At the DFT-PBEsol level, Ag4NiIn3 (P2/m) (+3% biaxial strain in the (100) plane) shows a mean density of states in a window of roughly ±0.2 eV centred on E_F of 0.347 states/eV per atom, a strain energy of 11.43 meV per atom and a mean in-plane stress σ_∥ (positive = tensile) of 3.259 GPa.

At the DFT-PBEsol level, cubic Yb3InC (Pm-3m) (-1% uniaxial strain parallel to [111]) shows a mean density of states in a window of roughly ±0.2 eV centred on E_F of 1.501 states/eV per atom, a strain energy of 0.451 meV per atom and a uniaxial stress σ (positive in tension) of -0.550 GPa.

According to DFT-PBEsol, tetragonal TaAl8 (I4/mmm) has a mean density of states in a window of roughly ±0.2 eV centred on E_F of 0.579 states/eV per atom.

According to PBEsol+SOC, tetragonal PrCuAl3 (I4mm) has a mean density of states in a window of roughly ±0.2 eV centred on E_F of 2.029 states/eV per atom, a largest local magnetic moment (spin contribution) of 1.858 Bohr magnetons and a largest single-atom μ_orb (magnitude) of 1.957 Bohr magnetons.

According to LDA+SOC, Hf3Zr3PdSb2 (P-62m) (+4.5% biaxial strain in the (0001) plane) has a mean density of states in a window of roughly ±0.2 eV centred on E_F of 0.619 states/eV per atom.

According to hybrid DFT (HSE06), tetragonal InGaAsSb (P4/mmm) has a mean density of states in a window of roughly ±0.2 eV centred on E_F of 0.449 states/eV per atom and an average Fermi velocity of 9.625 10⁵ m/s.

According to WC, trigonal NiAgPd2Sn2 (P3m1) has a mean density of states in a window of roughly ±0.2 eV centred on E_F of 0.332 states/eV per atom.

According to r2SCAN+D3(BJ), trigonal Ta2HfS2Se4 (P3m1) (pressure: 1 GPa) has a mean density of states in a window of roughly ±0.2 eV centred on E_F of 0.553 states/eV per atom.

At the BEEF-vdW level, trigonal Fe2Co5Ni3 (P3m1) shows a mean density of states in a window of roughly ±0.2 eV centred on E_F of 0.999 states/eV per atom, a spin polarization near the Fermi level of -69.09 % and a largest local magnetic moment (spin contribution) of 2.466 Bohr magnetons.

At the SCAN+rVV10 level, rhombohedral TaMo2C2 (R-3m) shows a mean density of states in a window of roughly ±0.2 eV centred on E_F of 0.454 states/eV per atom.

According to DFT-PBEsol, W3VCrN5 (R3m) (on the lattice of Nb3VCrN5) has a mean density of states in a window of roughly ±0.2 eV centred on E_F of 0.459 states/eV per atom.

According to DFT (r2SCAN), tetragonal Mn2Co4AlGe (P4/mmm) (under uniaxial strain of +3% in the [001] direction, other dimensions fixed) has a mean density of states in a window of roughly ±0.2 eV centred on E_F of 0.497 states/eV per atom, a spin polarization near the Fermi level of 45.95 %, a largest local magnetic moment (spin contribution) of 3.164 Bohr magnetons, a strain energy of 8.680 meV per atom and a uniaxial stress σ (positive in tension) of 7.913 GPa.

At the MS-PBEl level, cubic CrMn2Pt (Fm-3m) (remark: doubtful) shows a mean density of states in a window of roughly ±0.2 eV centred on E_F of 0.681 states/eV per atom, an average Fermi velocity of 4.359 10⁵ m/s, a spin polarization near the Fermi level of -15.99 % and a largest local magnetic moment (spin contribution) of 3.914 Bohr magnetons.

At the PBEsol+U level, tetragonal Sr2Ti2Sb2OF2 (I4/mmm) ((001)-plane biaxial strain: +1.5%) shows a mean density of states in a window of roughly ±0.2 eV centred on E_F of 0.393 states/eV per atom.

According to hybrid DFT (HSE06), RuSi2 (P4/mmm) has a mean density of states in a window of roughly ±0.2 eV centred on E_F of 0.157 states/eV per atom and an average Fermi velocity of 5.480 10⁵ m/s.

At the r2SCAN-L level, tetragonal Ti2Co (I4/mmm) (+1.2% uniaxial strain parallel to [110]) shows a mean density of states in a window of roughly ±0.2 eV centred on E_F of 0.787 states/eV per atom, an average Fermi velocity of 3.309 10⁵ m/s, a spin polarization near the Fermi level of -1.91 % and a largest local magnetic moment (spin contribution) of 0.802 Bohr magnetons.

At the r2SCAN+D3(BJ) level, monoclinic TaMo2Se6 (Cm) ((001)-plane biaxial strain: -0.8%) shows a mean density of states in a window of roughly ±0.2 eV centred on E_F of 0.378 states/eV per atom, a strain energy of 1.977 meV per atom and a mean in-plane stress σ_∥ (positive = tensile) of -1.772 GPa.

According to r2SCAN+SOC, cubic SrVF6 (Fm-3m) has a mean density of states in a window of roughly ±0.2 eV centred on E_F of 0.991 states/eV per atom, a largest local magnetic moment (spin contribution) of 0.996 Bohr magnetons and a largest single-atom μ_orb (magnitude) of 0.120 Bohr magnetons.

According to PBEsol+SOC, PbSnZnSe3 (I4mm) has a mean density of states in a window of roughly ±0.2 eV centred on E_F of 0.156 states/eV per atom.

At the DFT-PBEsol level, VAg3 (P63/mmc) shows a mean density of states in a window of roughly ±0.2 eV centred on E_F of 0.990 states/eV per atom and a largest local magnetic moment (spin contribution) of 2.498 Bohr magnetons.

At the vdW-DF-cx level, Hf4Fe3Co (P4/mmm) shows a mean density of states in a window of roughly ±0.2 eV centred on E_F of 0.690 states/eV per atom, a spin polarization near the Fermi level of 26.95 % and a largest local magnetic moment (spin contribution) of 0.233 Bohr magnetons.

According to DFT (LDA), monoclinic Hf2TaSe4Te2 (C2/m) ([010]–[001] shear strain: +1.5%) has a mean density of states in a window of roughly ±0.2 eV centred on E_F of 0.394 states/eV per atom.

According to vdW-DF3-opt1, Mg4ZrAg5 (P4/mmm) (+1% biaxial strain in the (110) plane) has a mean density of states in a window of roughly ±0.2 eV centred on E_F of 0.485 states/eV per atom.

At the DFT-PBEsol level, tetragonal Pd5Cu2Sb (I4/mmm) shows a mean density of states in a window of roughly ±0.2 eV centred on E_F of 0.448 states/eV per atom, a Hill shear modulus of 53.58 GPa, a VRH-averaged elastic modulus E of 146.4 GPa, a single-crystal elastic constant C11 of 252.8 GPa, a single-crystal elastic constant C12 of 131.8 GPa and a single-crystal elastic constant C13 of 166.8 GPa.